monoclinic O2Zr, F incorporated on the O sublattice, lowest-energy structure taken separately for each charge by HSE06 (remark: the supercell may bias an open shell's anisotropy; not checked against measurements) → dE_f/dε for biaxial strain in the (001) plane, tension positive, q = 0 -29 meV/%, formation energy change per unit tensile strain under [100] uniaxial stress, defect charge 0 -24 meV/%
otherwise H-covered 4H-SiC(000-1), reaction NH2* → NH* + H* (decomposition of an adsorbed fragment; the group's H moves to a surface C atom that is two bonds from its site) at two neighbouring top atoms (C-NH2 and bare C), 0.98 nm² cell by RPBE//r2SCAN+rVV10 (remark: r2SCAN+rVV10 missed its lab check on barriers) → activation energy Ea 1.05 eV, reverse barrier 1.43 eV
rhombohedral-stacked MoSe2 bilayer in the AbA BcB configuration, out-of-plane pressure of 8 GPa, stacking labeled bottom to top, anions in uppercase by LDA (remark: not checked against measurements) → VBM relative to the vacuum level above -4.810 eV, EC − E_vac,top -4.262 eV
theta-Al2O3, O vacancy defect adjacent to an Al vacancy defect, lowest-energy structure taken separately for each charge by r2SCAN (remark: the supercell may bias an open shell's anisotropy; not checked against measurements) → dE_f/dε for biaxial strain in the (001) plane, tension positive, q = 0 162 meV/%, formation energy change per unit tensile strain under [100] uniaxial stress, defect charge 0 43 meV/%
bond cleavage in Mo(NH2)F* yielding Mo(NH)F* and H* on the Mo/N-terminated (001) facet of β-phase Mo2N by optB88-vdW//rev-vdW-DF2 (remark: the same calculation in rev-vdW-DF2 missed its lab check; the program warned about an electronic state) → activation energy from the adsorbed reactant 1.17 eV
gaseous SiCl3OCH(CH2N(CH3)2)(CH3), p = 10 Pa, p(N2) = 100 Pa by unimolecular rate theory on PBE0-D3(BJ) (remark: the same calculation in ωB97M-V missed its lab check on main-group rates; faster routes may be missing) → common logarithm of the total one-step unimolecular decomposition rate constant, in s⁻¹, at 100 °C -17.1, common logarithm of the total one-step unimolecular decomposition rate constant, in s⁻¹, at 200 °C -10.4, common logarithm of the total one-step unimolecular decomposition rate constant, in s⁻¹, at 300 °C -6.1, common logarithm of the total one-step unimolecular decomposition rate constant, in s⁻¹, at 400 °C -2.7, thermal decomposition temperature, defined by k = 0.01 s⁻¹ for total one-step unimolecular decomposition 420 °C
gas-phase reaction Al(CH2CHCH2)(N(CH3)2)2 → Al(CH2CHCH2)(N(CH3)2) + N(CH3)2 by ωB97M-V//PBE0-D3(BJ) (remark: not checked against measurements) → heat of reaction, ΔH, at 298 K 390.3 kJ mol⁻¹
sinoite (N2OSi2), H interstitial adjacent to Al incorporated on the Si sublattice, q = -1, S = 1/2, approximately C1 symmetry by PBEsol on HSE06 geometries (remark: this charge is never the stable one) → total aluminum spin population 0.00 electrons, total hydrogen spin population 0.81 electrons, total nitrogen spin population 0.12 electrons, total oxygen spin population 0.06 electrons, total silicon spin population 0.01 electrons
O2Si(0001) surface in P3121, No. 152, α-quartz structure, 16.2 Å slab, cut between atomic planes 0.54 Å apart, with O outermost on both sides, reconstructed in a cell of 4.91 × 8.51 Å, for the outermost O atom by r2SCAN (remark: may depend on the slab's thickness; the slab may have begun to change phase, so it may depend on the thickness) → net Bader charge -1.62 e, shortest oxygen-silicon distance 1.61 Å
amorphous Ga-Zn oxide (Ga:Zn = 1:2), Zn atom (bonded to 4 O; 3.76 Å from the defect) at an O vacancy (charge 0; the missing O was bonded to 4 Zn; nearest metals Zn at 1.5 Å, Zn at 1.5 Å, Zn at 1.8 Å, Ga at 2.9 Å and Zn at 3.0 Å) by r2SCAN (remark: not checked against measurements; a learned potential made the glass; with the core hole its sign may differ) → initial-state zinc 1s core-electron binding energy minus its mean value in the film without defects -0.60 eV, initial-state ΔBE(Zn 1s) vs. the same atom without the defect -0.28 eV
self-supporting (101)-cut sheet of orthorhombic HfO2 (polar space group Pmn2_1, No. 31) made up of 6 layers of cations, indexed on a 3.4 × 5.1 × 3.8 Å cell, 1×2 cell, with 1 × (O²⁻ added on the positive face and O²⁻ taken off on the negative face) per 52 Å² cell by r2SCAN+rVV10 (remark: not checked against measurements; it may have no barrier to the lower form; only metastable) → vacuum level of the positively polarized surface relative to the negatively polarized surface 0.55 eV
PPd5Zn in P4/mmm, No. 123, Fuchs–Sondheimer p = 0, no grain-boundary scattering, averaged over orientations by r2SCAN with spin–orbit coupling + a Boltzmann size-effect model (remark: not checked against measurements; its bulk resistivity comes from a calculation that missed its lab check) → resistivity of a 5 nm wide square wire at 295 K 45.0 micro-ohm cm, resistivity of a 10 nm wide square wire at 295 K 28.6 micro-ohm cm, resistivity of a 20 nm wide square wire at 295 K 20.2 micro-ohm cm, resistivity of a 50 nm wide square wire at 295 K 15.3 micro-ohm cm
the reaction Ru(EtCp)2* → Ru(cyclo[C(CHCH3)CHCHCHCH])(EtCp)* + H* on Ru(0001) precovered with 10.1 H per nm², 1.59 nm² cell by harmonic transition-state theory on RPBE//rev-vdW-DF2 (remark: the search may have missed a lower arrangement of the layer; any barrier to entering the layer is left out; may be too fast, as any rise to the separated fragments isn't counted) → log10 of the probability of reaction per impinging gas molecule at 300 °C, provided the layer does not block it -18.3
(100)-oriented Si0.5Ge0.5 (2×1 surface reconstruction, termination of 1 Cl/dimer atom), one impact of a neutral 50 eV Ar atom, incident along the normal, aimed at a point 0.1 Å from the middle of the widest gap between the top atoms, on a line that passes 1.85 Å from Ge 1.2 Å below the top and 0.23 Å from Ge 2.5 Å below the top, slab at 0 K, depths below the host's highest atom, negative above it by r2SCAN molecular dynamics (remark: one trajectory, not a mean) → E_kin,slab(t = 243.6 fs) 4.33 eV
SiMe3Cl adsorbed on AlN(0001), with NH2 on three in four of the top Al atoms and NH3 on the rest, coverage 1.00 per nm², intact by r2SCAN+rVV10 (remark: the slab has an unscreened polarization field) → Bader net charge on the adsorbed molecule or its fragments -0.01 e, ΔE_vac on adsorption -0.31 eV
first intermediate on the reaction profile for Y-O bond breaking in water with HF as the etchant (Y2O3 represented by the Y(OH)F(H2O)-OY(OH)2(H2O) cluster), 3 further explicit waters, etchant at 1 mol/L, a path on which the metal first binds the new group; at this point: with the bond whole and a new group other than water on the metal by ωB97M-V/SMD//B3LYP-D4 → Wiberg index of the scissile Y–O bond to the leaving group 0.48, IAO atomic charge at the Y centre 1.50 e, IAO charge q(O) of the leaving atom -0.84 e
reaction Ru(cyclo[CCHCHCHCH])(Cp)* → Ru(Cp)* + cyclo[CCHCHCHCH]* on Al-terminated RuAl(100) by harmonic transition-state theory on RPBE//rev-vdW-DF2 → log10 of the forward rate constant in s⁻¹ at 200 °C 7.0, log10 of the forward rate constant in s⁻¹ at 300 °C 8.1, log10 of the forward rate constant in s⁻¹ at 400 °C 8.8, log10 of the reverse rate constant in s⁻¹ at 300 °C, per site at unit coverages 5.4
amorphous InGaZnO4 (a-InGaZnO4), Zn atom (neighbours O at 1.86, 1.87 and 1.92 Å; nearest metal Zn at 3.08 Å; 2.21 Å from the defect) at an O vacancy (charge +2; the missing O was bonded to 1 In, 1 Ga and 1 Zn; nearest metals In at 2.1 Å, Zn at 2.2 Å, Ga at 2.4 Å, Zn at 2.9 Å and Zn at 3.0 Å) by r2SCAN (remark: not checked against measurements; a learned potential made the glass; without the cell's charged background, about 0.2 eV higher per unit of positive charge; with the core hole its sign may differ) → initial-state zinc 1s core-electron binding energy minus its mean value in the film without defects 0.81 eV, initial-state ΔBE(Zn 1s) vs. the same atom without the defect 0.78 eV
GaN in F-43m, No. 216, N-site As at the (111) ISF, net charge 0 e by HSE06 on r2SCAN geometries (remark: not checked against measurements) → segregation energy at the site closest to the fault plane (negative = bound) 0.115 eV, ΔE_seg (most favorable site near the fault, negative = segregation favored) -0.013 eV
NiSi in Pnma, free-standing 1.79 nm thick (100) film, 28 atomic layers, both faces Si-terminated and cut 0.87 Å above the next Ni layer, 300 K, current along [010] by r2SCAN (remark: not checked against measurements) → conductance per unit width in the ballistic limit 12.7 G₀/nm, conductance per unit cross-section in the ballistic limit 0.548 ×10¹⁵ S/m², Sharvin conductance per unit area relative to the bulk value 0.967, fraction of bulk conductivity at the same constant scattering time 0.582
elementary step SiBrN(CH3)2* + * → N(CH3)2* + SiBr* on Si-terminated NbSi2(10-12) by optB88-vdW//rev-vdW-DF2 (remark: not checked against measurements) → reaction energy for separately adsorbed reactants and products -0.35 eV
third intermediate in the aqueous cleavage of the Si-N bond of Si(OSiH3)2(OH)-NHSiH3 (a cluster model of silicon oxynitride) by F⁻, 3 further explicit waters, etchant at 1 mol/L, associative path; at this point: adduct by B3LYP-D4/C-PCM → Si-N bond distance (bond to the leaving group) 2.079 Å, length of the new Si-F bond 1.735 Å, angle subtended at the central atom by the added group and the leaving group 172 °
fluorinated wurtzite ZnO(10-10), with 11.9 F per nm², ligand transfer F* + Al(CH3)3 → CH3* + AlF(CH3)2, which hands CH3 to a top Zn atom (originally bonded to 4 F and 1 O; already with 1 CH3 in place of as many F; already 4.5 Å from its original site), 1.34 nm² cell by HSE06-D3(BJ)//r2SCAN+rVV10 (remark: not checked against measurements; the surface is metastable, as it has a lower form) → initial-state adsorption energy E_ads (negative values indicate binding) -1.93 eV, energy change of reaction, separated reactants to products after desorption -0.40 eV, reaction energy with products still adsorbed, relative to the separated reactants -1.10 eV, desorption energy of the product molecule 0.70 eV
Mo in Im-3m, Ti-N pair (Ti on Mo's site and interstitial N), 108-site supercell, 3.52 Å apart, sharing 2 host neighbours, N beside 6 Mo by RPBE on rescaled r2SCAN geometries (remark: not checked against measurements; the interaction reaches far, so further shells and periodic images may matter) → pair binding energy (positive when binding is favorable) 0.074 eV